Calculated properties

α-Al2O3 (R-3c), Ga on Al's site next to a vacancy of Al, charge -2, spin 1/2, about C1 symmetry, nucleus: Al with 6 O at 1.90 to 1.94 Å, part of the defect, 3.79 Å from the atom with the most spin
functional: DD-PBE0 on HSE06 geometries
²⁷Al C_Q: 4.00 MHz
∫(ρ↑ − ρ↓) dV over the atom's Voronoi cell: 0.000 electrons

w-AlN, (Ca_Al + Sc_Al) complex, charge +1, spin 1, about Cs symmetry, nucleus: Al with 4 N at 1.85 to 1.91 Å, 1.91 Å from the atom with the most spin, mean of 2 alike
functional: PBEsol on HSE06 geometries
²⁷Al C_Q: 5.01 MHz
∫(ρ↑ − ρ↓) dV over the atom's Voronoi cell: -0.002 electrons